According to optB88-vdW//rev-vdW-DF2, the reaction BH2OH* → BH2* + OH* on Mo(321) (remark: not checked against measurements) has a ΔE_r (each adsorbed species calculated separately) of -0.99 eV.